Simulation summary

- Mg4TeO7 in R3, no. 146: PET-OMAD-S (machine-learned potential) (remark: doubtful: the cell and its end members may not have kept one structure) enthalpy of mixing ΔH_mix from the Pa-3 end members MgO2 and MgTe2 238.9 meV/atom
- Mg4Te7O in R3, no. 146: SCAN (remark: doubtful: it includes the strain energy of another functional's geometry) enthalpy of mixing ΔH_mix from the Pa-3 end members MgO2 and MgTe2 54.76 meV/atom